{"formula": "amorphous In-Ga-Zn-O (In:Ga:Zn = 1:3:2)", "case": "O atom (bonded to 3 Ga; 3.66 Å from the defect) at interstitial H (charge -1; as a hydroxyl; nearest metals Ga at 2.5 Å, Zn at 2.5 Å, Ga at 2.6 Å, In at 3.0 Å and Zn at 3.4 Å)", "xc": "HSE06 on r2SCAN geometries", "remark": "such values missed their lab check; a learned potential made the glass; metals trap two of the electrons, and in HSE06 such forms are almost never as stable as charge +1", "¹⁷O NMR quadrupolar coupling parameter C_Q [MHz]": 5.52}
{"formula": "amorphous InGaZnO4 of low density (5.24 g/cm³)", "case": "O atom (neighbours Ga at 1.87 Å (which has 4 O), In at 2.03 Å (5 O), In at 2.19 Å (5 O); 2.39 Å from the defect) at an O vacancy (charge +2; the missing O was bonded to 1 In and 2 Zn; nearest metals Zn at 2.2 Å, In at 2.4 Å, Zn at 3.0 Å, Ga at 3.1 Å and Ga at 3.2 Å)", "xc": "DFT (r2SCAN)", "remark": "such values missed their lab check; a learned potential made the glass; the sign means little, as η is near 1", "¹⁷O NMR quadrupolar coupling parameter C_Q [MHz]": -4.30, "asymmetry parameter η of the electric field gradient tensor": 0.98}
{"formula": "amorphous In-Ga-Zn-O (In:Ga:Zn = 2:1:1)", "case": "O atom (bonded to 2 In and 1 Zn; to 2 In, 1 Ga and 1 Zn without the defect; 2.59 Å from the defect) at interstitial H (charge +1; as a hydroxyl; nearest metals Ga at 2.5 Å, In at 2.7 Å, In at 3.0 Å, In at 3.3 Å and Zn at 3.5 Å)", "xc": "DFT (r2SCAN)", "remark": "such values missed their lab check; a learned potential made the glass", "¹⁷O NMR quadrupolar coupling parameter C_Q [MHz]": 4.02, "asymmetry parameter η of the electric field gradient tensor": 0.26}
{"formula": "amorphous indium-zinc oxide (1:1 In:Zn)", "case": "O atom (bonded to 1 In and 3 Zn; 3.83 Å from the defect) at interstitial H (charge -1; as a hydroxyl; nearest metals Zn at 2.4 Å, Zn at 2.4 Å, Zn at 2.5 Å, In at 2.7 Å and In at 3.0 Å)", "xc": "HSE06 on r2SCAN geometries", "remark": "such values missed their lab check; a learned potential made the glass; it may ionize in a larger cell; metals trap two of the electrons, and in HSE06 such forms are almost never as stable as charge +1", "¹⁷O NMR quadrupolar coupling parameter C_Q [MHz]": -2.26}